K7Au5Sb4O16 (P2), on the lattice of K7Ag5Sb4O16; PBEsol; calculated minimum direct energy gap: 1.173 eV